Simulation summary

1. Rh(111) (Fm-3m)/InBr(010) (Cmcm) Schottky contact, lattice match 2: r²SCAN+rVV10 with HSE06 band edges (remark: this method failed a lab check: a barrier's change between two metals on one substrate) barrier height Φ_Bn 0.569 eV, barrier height Φ_Bp 0.737 eV
2. AlInAs2(001) (P-4m2) [zincblende (100)] covered by IrSi(101) (Pnma): r²SCAN+rVV10 (remark: this method failed a lab check: work of separation) work of separation (WoS) 1.32 J m-2
3. TaSi2/GaAs(110): r²SCAN with HSE06 band edges (remark: this method failed a lab check: a barrier's change between two contacts on one III–V crystal; this method failed a lab check: a barrier's change between two nitrides or other such compounds on Si or Ge) barrier height Φ_Bn 0.727 eV, barrier height Φ_Bp 0.499 eV; vs expt.: TaSi2 on GaAs: Schottky barrier for electrons 0.78 eV (n-type, sputtered TaSi2 contact, anneal state unclear)
4. Cu2ZnGeSe4(001) (I-42m) covered by Pt(100) (Fm-3m): r²SCAN+rVV10 shortest interatomic distance across the interface 2.47 angstrom, interface dipole potential step ΔV 1.36 eV
5. Al2O3(01-12) (R-3c) covered by ScAlN2(010) (Pmc21) [wurtzite (10-10)]: r²SCAN+rVV10 with HSE06 band edges VBO (ScAlN2 relative to Al2O3) 1.92 eV, CBO (ScAlN2 relative to Al2O3) -2.07 eV
6. AlBaGe (P-6m2): r2SCAN volume 28.5 Å^3/atom
7. Fm-3m Al(100) on Cmcm FeAl6(001), fit 4: r²SCAN+rVV10 work of separation (WoS) 2.06 J m-2, shortest interatomic distance across the interface 2.31 angstrom, work function of Al minus that of FeAl6 -0.0895 eV
8. Al0.1875Ga0.8125N/In0.1875Al0.125Ga0.6875N on Al0.1875Ga0.8125N(0001): HSE06 + SOC CBO (In0.1875Al0.125Ga0.6875N relative to Al0.1875Ga0.8125N) -0.588 eV, theoretical energy gap of Al0.1875Ga0.8125N 3.60 eV, theoretical energy gap of In0.1875Al0.125Ga0.6875N 2.77 eV